DFT results

TlBiTe2 (space group R-3m)
functional: GGA-PBEsol
lattice parameter a: 4.500 Å
length of lattice vector c: 23.09 Å
theoretical density: 8.226 g/cm3
mean nearest-neighbour (NN) spacing: 3.188 Å
smallest interatomic separation: 3.140 Å
observed: a = 4.526, c = 23.116 Å (CsCl2I type), density 8.15 g/cm³ (X-ray density)